Calculated properties

| Compound | Symmetry | Case | Method | Remark | Result | measured |
|---|---|---|---|---|---|---|
| Eu3CaMg2 | P4/mmm | - | MACE-MPA-0 (machine-learned potential) | - | highest zone-center phonon frequency of the computed cell 169.0 cm⁻¹ | - |
| ZnSnF₆ | #149 | - | r2SCAN meta-GGA | without LO-TO splitting | highest optical phonon frequency at Γ 603 cm⁻¹ | - |
| SrYScTe₄ | #10 | +2.4% biaxial strain in the (001) plane, other dimensions held | DD-RSH-CAM | - | theoretical band-gap energy 1.69 eV | - |
| Sr₃GeO₅ | #215 | at 15 GPa | TPSSh | - | theoretical band-gap energy 3.74 eV | - |
| Ga2Al2B3As7 | I-4m2 | - | r2SCAN meta-GGA | - | lowest q = 0 optical phonon frequency ν_opt (minus sign if imaginary) 58.80 cm⁻¹; average lattice thermal conductivity at room temperature 39.38 W/mK; κL (⊥ c, 300 K) 47.73 W/mK; isotropic average of the lattice thermal conductivity tensor at room temperature in the absence of isotopic disorder 40.75 W/mK | - |
| Ga₂BNSb₂ | #44 | - | PET-MAD-S 1.6 (machine-learned potential) | - | formation energy per atom 0.10 eV atom⁻¹ | - |
| MnAl2Te4 | I-42m | +3.38% shear strain between [001] and [110] | HISS | - | total magnetic moment per atom 0.00 μ_B/atom | - |
| Si3N | P6322 | - | HSE06 hybrid DFT | - | formation energy per atom 0.94 eV atom⁻¹ | - |
| TlBiS₂ | #160 | on the lattice of TlBiSe2 | GW (G₀W₀@HSE06) | - | theoretical band-gap energy 1.77 eV | unstrained TlBiS2 (R-3m): band gap 0.4 eV |
| L12 NiPt3 | Pm-3m | - | EAM (force field) | - | average volume per atom 13.9 Å^3/atom | - |
| La₂AuGe | #225 | - | DFT-LDA | - | formation energy per atom -0.75 eV atom⁻¹ | - |
| Ba2OsBiO6 | R-3 | at 6 GPa | HSE06 hybrid DFT | not the ground state | theoretical band-gap energy 2.06 eV | - |
| TiAs2O6H2 | P-3 | - | HSE06+D3(BJ) | - | electron effective mass m* 1.52 m_e | - |
| Ca₆SeSTe₄ | #12 | - | r2SCAN meta-GGA | - | density ρ 4.018 g/cm3; nearest-neighbor distance averaged over all atoms 3.058 Å; lattice parameter a 22.81 Å; b-axis length 4.374 Å; c 7.572 Å; angle β between the conventional lattice vectors a and c 109.4 ° | - |
| TiV2C2 | R-3m | - | LDA (VWN) | - | average DOS within approximately ±0.2 eV of the Fermi level 0.378 states/eV per atom | - |
| TiPtAl₅ | #123 | - | SevenNet-0 (machine-learned potential) | - | average volume per atom 16.6 Å^3/atom | - |
| AgCd₂GaSe₄ | #121 | - | DFT-LDA | - | lowest q = 0 optical phonon frequency ν_opt (minus sign if imaginary) 24.87 cm⁻¹ | - |
| ClF | #14 | - | DD-r2SCANH | - | theoretical band-gap energy 6.93 eV | - |
| Sb₂Ti₄O₁₁ | #12 | - | DFT (PBEsol) | - | one-third of the trace of the high-frequency dielectric tensor 6.818; isotropically averaged refractive index n(λ → ∞) 2.611 | - |
| Fe₂SiGe | #123 | - | rVV10 | - | average volume per atom 11.6 Å^3/atom | - |
| Cd₂Zn₆S₅Se₃ | #156 | - | HSE06 hybrid DFT | - | theoretical band-gap energy 1.85 eV | - |
| rock salt ZrC | #225 | - | DFT-LDA | - | formation energy per atom -0.93 eV atom⁻¹ | formation enthalpy -197 kJ/mol (fcc metal sublattice, 298 K) |
| Ti3Sn | Pm-3n | - | DFT (PBEsol) | - | average DOS within approximately ±0.2 eV of the Fermi level 1.644 states/eV per atom; G_VRH 37.64 GPa; VRH Young's modulus 102.6 GPa; second-order elastic constant C11 213.6 GPa; second-order elastic constant C12 79.75 GPa; second-order elastic constant C44 25.09 GPa | - |
| L12 Ni₃Sn | #221 | -1.5% biaxial strain in the (001) plane | r2SCAN meta-GGA | - | density ρ 9.901 g/cm3; nearest-neighbor distance averaged over all atoms 2.569 Å; d_min(Ni–first shell) 2.569 Å; longest Ni–neighbour distance in the first coordination sphere 2.609 Å; relative change in the (001) interplanar spacing 1.568 % | - |
| MgYPdGa | F-43m | - | DFT (PBEsol) | without LO-TO splitting | highest optical phonon frequency at Γ 228 cm⁻¹ | - |
| NaSe | #2 | on the lattice of NaS | HSE06 hybrid DFT | - | theoretical minimum direct band gap 2.167 eV | - |
| MgCdHgZnSe₄ | #6 | - | WC | doubtful: it includes the strain energy of another functional's geometry | formation energy per atom -0.66 eV atom⁻¹ | - |
| Zr₃NiO | #63 | +1% biaxial strain in the (001) plane | DFT (PBEsol) | without LO-TO splitting | highest optical phonon frequency at Γ 417 cm⁻¹ | - |
| MgLa₂Zn₃Al₄ | #115 | - | DFT (PBEsol) | - | bulk modulus K 72 GPa | - |
| BaCuIn | P-6m2 | - | DFT (PBEsol) | - | average volume per atom 28.5 Å^3/atom | - |
| MgZn3S2Se2 | R3m | - | DFT (PBEsol) | without LO-TO splitting | highest optical phonon frequency at Γ 352 cm⁻¹ | - |
| Si₅C | #156 | - | r2SCAN+rVV10 | - | average DOS within approximately ±0.2 eV of the Fermi level 0.078 states/eV per atom | - |